First-principles data

- c-boron phosphide: rVV10 shear modulus (Hill average) 160.7 GPa, Young's modulus (Hill average) 360.1 GPa, energy relative to the P63/mmc structure -357.0 meV/atom, Poisson's ratio (Hill average) 0.120, Vickers hardness (empirical estimate) 24.27 GPa [measured: shear modulus 136 GPa, Young's modulus 324 GPa, Poisson's ratio 0.19, microindentation hardness 37 GPa (sphalerite (L.T.))]
- In6AlAs4Sb3 (space group R3m): PET-OMat-S (machine-learned potential) shear modulus (Hill average) 21.96 GPa, Young's modulus (Hill average) 56.34 GPa, elastic constant C11 75.94 GPa, elastic constant C12 28.53 GPa, elastic constant C13 23.90 GPa, elastic constant C33 84.79 GPa
- monoclinic Hg4SSeTe2 (space group Cm, no. 8): Stillinger-Weber (force field) shear modulus (Hill average) 16.15 GPa, Young's modulus (Hill average) 43.61 GPa, Poisson's ratio (Hill average) 0.350, longitudinal speed of sound in a polycrystal 2.940 km/s, transverse speed of sound in a polycrystal 1.411 km/s, elastic Debye temperature 152.2 K
- Ag5CuSb2 (space group Pm): PET-MAD-S 1.6 (machine-learned potential) shear modulus (Hill average) 13.63 GPa, Young's modulus (Hill average) 38.85 GPa
- Ge11Si (space group P3m1): GFN1-xTB (tight binding) shear modulus (Hill average) 33.11 GPa, Young's modulus (Hill average) 85.66 GPa, elastic constant C11 116.7 GPa, elastic constant C12 48.21 GPa, elastic constant C13 42.92 GPa, elastic constant C33 121.6 GPa
- Ge2N2O (space group Cmc21): DFT-PBE shear modulus (Hill average) 59.39 GPa, Young's modulus (Hill average) 142.8 GPa, Poisson's ratio (Hill average) 0.203, longitudinal speed of sound in a polycrystal 6.016 km/s, transverse speed of sound in a polycrystal 3.674 km/s
- monoclinic AlGaNSb (space group Pm, no. 6): PET-OMat-S (machine-learned potential) shear modulus (Hill average) 30.74 GPa, Young's modulus (Hill average) 81.63 GPa, Poisson's ratio (Hill average) 0.328, longitudinal speed of sound in a polycrystal 4.815 km/s, transverse speed of sound in a polycrystal 2.438 km/s, elastic Debye temperature 306.8 K
- cubic Al4AsN3 (space group P-43m, no. 215): MACE-MPA-0+D3(BJ) (machine-learned potential) shear modulus (Hill average) 49.72 GPa, Young's modulus (Hill average) 135.3 GPa, elastic constant C11 213.9 GPa, elastic constant C12 135.5 GPa, elastic constant C44 58.31 GPa, Poisson's ratio (Hill average) 0.360